Simulation summary

r²SCAN+rVV10 gives SiH4 adsorbed on TiN(111), with a full layer of O in the places of the next N (coverage 1.08 per nm², intact) (remark: an idealized termination) a shortest nonbonded Si···O distance between adsorbate Si and surface O of 3.07 Å and a largest adsorption-induced change in Si-H bond length of 0.002 Å.
r²SCAN+rVV10 predicts that SiH2I2 adsorbed on bare α-quartz SiO2(0001), closed by siloxane bridges (coverage 0.70 per nm², intact) has a shortest nonbonded Si···O distance between adsorbate Si and surface O of 3.27 Å, a largest adsorption-induced change in I-Si bond length of 0.007 Å and a largest adsorption-induced change in Si-H bond length of -0.002 Å.